{"compound": "BaHgTeSe", "space_group": "Cmc21", "method": "r²SCAN", "computed Kane energy of the transition across the least direct gap [eV]": 2.61, "computed height of the onset of absorption above the band gap [eV]": 0.05}
{"compound": "GeAs2S", "space_group": "Pmmn", "method": "r2SCAN+D4", "computed Kane energy of the transition across the least direct gap [eV]": 1.21}